crystal  case  theory  result
zinc blende gallium(III) arsenide  Se_As-As_Ga pair, charge +1, atom: Ga with 3 As at 2.42 to 2.45 Å and 1 Se at 2.46 Å, 2.5 Å from the defect  r²SCAN  Bader charge of Ga (ground state) 0.73 e; change in the Bader charge of Ga (from the perfect crystal) 0.06 e
monoclinic gallium(III) oxide  S_O-N_O pair, +1 charge state, on the oxygen site with 3 gallium neighbors between 1.84 and 1.94 Å  r²SCAN  Bader charge of Ga (mean over 2 atoms 2.3 Å from the defect's centre) 1.85 e; Bader charge of Ga (one atom 2.5 Å from the defect's centre) 1.95 e; Bader charge of Ga (mean over 2 atoms 2.6 Å from the defect's centre) 1.80 e; Bader charge of O (mean over 4 atoms 2.7 Å from the defect's centre) -1.30 e; Bader charge of Ga (one atom 2.7 Å from the defect's centre) 1.90 e; Bader charge of O (mean over 2 atoms 3.3 Å from the defect's centre) -1.29 e